Na4SrSe2I2 (P4/mmm) | PBEsol | lowest optical phonon frequency at Γ (imaginary shown as negative) -28.23 cm-1